r2SCAN+rVV10 predicts that the (010) surface of CuAsSe₂ [Cmc2₁] has a γ_surf of 0.2 J m⁻². DFT-r2SCAN gives the (0001) surface of Ta₈Zr₃C₇ [P-3m1] a γ_surf of 3.1 J m⁻².